Simulation summary

* CuHfN2 [I4_1/amd]: PET-MAD-S 1.6 (machine-learned potential) (remark: without LO-TO splitting) ω_max(Γ) 657 cm⁻¹
* W4Se5Te3 [Cm]: r2SCAN+D3(BJ) (remark: doubtful) effective mass of electrons 0.50 m_e
* tin disulfide [R-3m]: r2SCAN+D3(BJ) length of lattice vector a 3.658 Å, cell parameter along the c axis 53.49 Å, calculated density 4.407 g/cc, mean distance to the closest neighbouring atom 2.569 Å; vs measured: a = 3.64, c = 53 Å (rhombohedral R-3m); SnS2 (hexagonal, P-3m1): density 4.5 g/cm³
* SrCoGaO6 [P-31m]: r²SCAN (remark: doubtful: two programs disagree under PBEsol) total magnetic moment per atom 0.25 μ_B/atom